Calculated properties

Compound, Space group, Case, Functional, Remark, Result, measured
TaNb3N4, P-6m2, -, DFT (PBE), -, electronic density of states near the Fermi level (within about 0.4 eV) 0.110 states/eV per atom, -
ε-Cu3Sn, Pmmn, "(100) slab, 4.3 Å film", DFT (r2SCAN), doubtful: it includes the strain energy of another functional's geometry, surface energy σ 0.98 J m-2, -
CsCl-type RuAl, -, "(110) slab, 8.5 Å film", DFT (r2SCAN), -, electronic density of states near the Fermi level (within about 0.2 eV) 0.818 states/eV per atom, -
quartz (SiO2), P3_121, "(0001) slab, 5.4 Å film", HSE06@PBE, -, theoretical E_gap 5.42 eV, "bulk SiO2 (α-quartz, P3121): band gap 8.9 eV"
CuPt-ordered Ga2AsSb, R3m, "(11-20) surface, 8.3 Å film", RPBE, -, electron affinity (EA) 3.80 eV, -
TiRu2Al, P4/mmm, "(110) slab, 6.4 Å film", DFT (r2SCAN), -, work function φ 4.63 eV, -
HfPt2Se6, C2/m, -, PBE+D3(BJ), -, Voigt–Reuss–Hill shear modulus 24.67 GPa; VRH-averaged elastic modulus E 61.77 GPa, -
GeSi2N4, Cc, "neutral N vacancy (site 3 of 4), 28-atom cell, from the pure elements", PET-OMat-S+D3(BJ) (machine-learned potential), -, E_form 4.84 eV, -
BeAlB, -, "film, in (110) orientation,, about 9 Å thick, with Tl for the outermost Al", PBEsol+D3, doubtful, electronic density of states near the Fermi level (within about 0.2 eV) 0.332 states/eV per atom, -
ordered Mg0.5Zn0.5O, P3m1, "point defect V(Zn)^0 (site 2 of 2), 32-atom cell", DFT (PBEsol), "doubtful: the moment doesn't fit the electron count, so bands are partly filled on this k-mesh", net spin magnetization integrated over the cell 1.764 μB; max. atomic spin moment m_s 0.340 μB, -
Rh2Co2NiPtAl6, Imm2, -, DFT (r2SCAN), -, net spin moment 0.21 μB/atom, -
Cd3SSe2, Cm, -, revPBE, -, theoretical E_gap 0.87 eV, -
AlSb, -, "(110) slab, 4.4 Å film", DFT (PBEsol), -, ionization energy 5.19 eV, "ionisation energy 5.15 eV (single crystal, (110) face, photoelectric threshold)"
AlAs, Imm2, "point defect Al(i)^0, under -1.6% of biaxial strain in the (110) plane, 32-atom cell", DFT (PBEsol), -, maximum host-atom displacement 0.187 angstrom, -
GeBiTe2, P2/m, "(110) slab, 6.2 Å film", PET-MAD-S 1.6 (machine-learned potential), -, surface energy σ 0.15 J m-2, -
Ca2BiNbO6, Amm2, "point defect La(Ca), 1 in 8", hybrid DFT (HSE06), doubtful, theoretical largest eigenvalue gap in the neighborhood of the Fermi level 1.667 eV, -